Calculated properties

compound; case; method; remark; ¹⁷O quadrupolar coupling constant C_Q [MHz]
InGaZnO4 in a low-density amorphous state at 5.24 g/cm³; "O atom (bonded to 2 Ga and 1 Zn; 2.74 Å from the defect) at interstitial H (charge -1; as H on metal; nearest metals In at 1.7 Å, Ga at 2.7 Å, Zn at 3.0 Å, Zn at 3.3 Å and Ga at 3.5 Å)"; LAK on r2SCAN geometries; "such values missed their lab check; a learned potential made the glass; usually not the lowest form at this charge"; 5.24